{"formula": "PbSnBa₂O₆", "sg": "#123", "xc": "BLYP", "remark": "doubtful", "average DOS within approximately ±0.2 eV of the Fermi level [states/eV per atom]": 0.197}
{"formula": "ordered Mg₀.₇₅Zn₀.₂₅O", "sg": "#123", "xc": "PBE+D4", "average volume per atom [Å³ per atom]": 9.5}
{"formula": "TaWRh3Cu", "sg": "R3m", "case": "on the lattice of TaWCo3Cu", "xc": "r2SCAN", "average DOS within approximately ±0.2 eV of the Fermi level [states/eV per atom]": 0.835}
{"formula": "zircon-type VTmO₄", "case": "+2% uniaxial strain parallel to [110]", "xc": "r2SCAN", "maximum local spin moment [Bohr magnetons]": 1.912}
{"formula": "Al₂NbCs₃C₃", "sg": "#189", "xc": "PBE", "average volume per atom [Å³ per atom]": 22.8}
{"formula": "ordered GaAs₀.₇₅P₀.₂₅", "sg": "#215", "xc": "PBE", "average volume per atom [Å³ per atom]": 23.0}
{"formula": "ordered Sc₀.₅In₀.₅N", "sg": "#123", "case": "+3% uniaxial strain parallel to [001]", "xc": "SevenNet-0 (machine-learned potential)", "wavenumber of the lowest-lying optical phonon at the Brillouin zone centre (negative if imaginary) [1/cm]": 153.4}
{"formula": "In₂Ni₃Cu", "sg": "#187", "xc": "MACE-MPA-0 (machine-learned potential)", "G_H [GPa]": 42.89, "Hill-averaged Young's modulus [GPa]": 111.9, "single-crystal elastic constant C11 [GPa]": 165.8, "single-crystal elastic constant C12 [GPa]": 78.46, "single-crystal elastic constant C13 [GPa]": 49.52, "single-crystal elastic constant C33 [GPa]": 173.6}
{"formula": "CaLi₆Cl₈", "sg": "#225", "xc": "SevenNet-0 (machine-learned potential)", "wavenumber of the lowest-lying optical phonon at the Brillouin zone centre (negative if imaginary) [1/cm]": 82.39}
{"formula": "TiV2WN4", "sg": "Pmm2", "xc": "PET-OMat-S (machine-learned potential)", "E_f [eV atom⁻¹]": -1.16}
{"formula": "WSnO₅", "sg": "#6", "case": "(001) plane strained biaxially by -1.6%", "xc": "SevenNet-l3i5 (machine-learned potential)", "strain-induced change in total energy [meV atom⁻¹]": 7.576, "mean biaxial stress (tension positive) [GPa]": -5.384}
{"formula": "AlGa₃In₂As₆", "sg": "#156", "xc": "SevenNet-l3i5 (machine-learned potential)", "E_f [eV atom⁻¹]": -0.31}